First-principles data

hexagonal InCu6Ag [P-6m2], neutral vacant copper site (site 1 of 2), 24-atom cell by GGA-PBEsol → mean density of states in a window of roughly ±0.4 eV centred on EF 0.289 states/eV per atom
trigonal Hf4SSe6Te [P3m1], arsenic replacing selenium (site 6 of 6), 1 in 24 by HSE03 → mean density of states in a window of roughly ±0.4 eV centred on EF 0.106 states/eV per atom
tetragonal CoFe8 [I4/mmm], neutral vacant iron site (next to 8 Fe), 27-atom cell by GGA-PBEsol → mean density of states in a window of roughly ±0.4 eV centred on EF 0.893 states/eV per atom, spin polarization ratio near the Fermi energy 11.21 %, M_tot per cell 58.7 μ_B, maximum site-projected spin moment 2.611 μ_B
monoclinic VHfO4 [P2_1/c] by GGA-PBEsol → mean density of states in a window of roughly ±0.4 eV centred on EF 0.359 states/eV per atom, spin polarization ratio near the Fermi energy 99.43 %, Voigt–Reuss–Hill shear modulus 50.76 GPa, polycrystalline Young's modulus (Hill) 141.3 GPa, maximum site-projected spin moment 0.857 μ_B, Poisson's ratio (Voigt–Reuss–Hill average) 0.392
ScV4Al8 [I4/mmm], neutral Sc-on-V antisite, 26-atom cell by GGA-PBEsol → mean density of states in a window of roughly ±0.4 eV centred on EF 0.739 states/eV per atom, spin polarization ratio near the Fermi energy -2.59 %, M_tot per cell 1.474 μ_B, maximum site-projected spin moment 0.603 μ_B
triclinic Al2W3NbN6 [P1], neutral vacant nitrogen site (site 4 of 4), 36-atom cell by GGA-PBEsol (remark: doubtful: it relaxed to a cell whose proportions differ from the given one's by over 8%) → mean density of states in a window of roughly ±0.4 eV centred on EF 0.336 states/eV per atom
rhombohedral BiCu4P10 [R3m], neutral oxygen interstitial, 30-atom cell by HSE → mean density of states in a window of roughly ±0.4 eV centred on EF 0.022 states/eV per atom
monoclinic PdBa4SeI2 [P2/m], neutral vacant barium site (next to 3 I, 1 Pd and 2 Se), 32-atom cell by GGA-PBEsol → mean density of states in a window of roughly ±0.4 eV centred on EF 0.650 states/eV per atom